DFT results

According to HISS, a neutral vacancy on the Sn sublattice (6-fold site) in Ru$_3$Sn$_2$S$_2$ in #166 (periodic cell with 28 atoms) has a density of states within about 0.4 eV of the Fermi energy of 0.462 states/eV per atom.

At the DFT-PBEsol level, Ag$_3$Cu$_7$ in #47 shows an enthalpy of formation of 0.0 eV atom⁻¹.

At the DFT-PBEsol level, a (100)-oriented CrFe$_3$Ir$_4$ surface in #139 (d$_{slab}$ = 5.6 Å) (remark: doubtful) shows a magnetic moment of 0.9 μB per atom.

According to DFT-PBEsol, VIr$_2$Al$_8$ in #71 has a density of states within about 0.4 eV of the Fermi energy of 0.234 states/eV per atom.

At the PET-OMAD-S (machine-learned potential) level, Mg$_2$SnSiAs$_4$ in #82 shows a G$_{Hill}$ of 22.32 GPa, an E$_{VRH}$ of 58.91 GPa, a highest Γ-point phonon frequency of the simulation cell of 374.4 cm^-1, a mixing energy relative to MgSiAs$_2$ and MgSnAs$_2$ in the I$\bar{4}$2d structure of 1.632 meV per atom, a Poisson's ratio ν$_H$ in the Hill approximation of 0.320 and an aggregate compressional wave velocity V$_P$ of 4.562 km/s.

At the DFT (LDA) level, Rh on the Ge site in argutite (germania) (1 in every 8 substituted) (remark: doubtful: it includes the strain energy of another functional's geometry) shows a ΔE$_{sub}$ of 2.6 eV.

At the DFT-PBEsol level, Si on the P site (site 1 of 8) in In$_3$Al$_5$P$_8$ in #160 (1 in every 24 substituted) shows a computed largest eigenvalue gap in the neighborhood of the Fermi level of 0.646 eV and a computed energy separation between the highest filled and lowest empty states of 0.000 eV.

According to DFT-PBEsol, As on the Sn site in Zr$_6$IrSn$_2$ in #189 (1 in every 6 substituted) has a ΔE$_{sub}$ of -1.2 eV.